DFT results

* zinc-blende gallium(III) arsenide (F-43m), substitutional W impurity at the Ga site, charge 0, spin 1/2, about D2d symmetry, nucleus: W with 4 As at 2.45 Å, part of the defect and with the most spin: hybrid DFT (HSE06) (remark: transition-metal guests' couplings missed their lab check; the ground state is unsure; much of the isotropic part may be the PAW potential's error; the PAW potential made test molecules' isotropic parts too large; the orbital term is left out, and may be large; the isotropic part lacks core polarization; in a test radical the isotropic part was over 25% off the all-electron value) tungsten-183 isotropic HFCC -51.3 MHz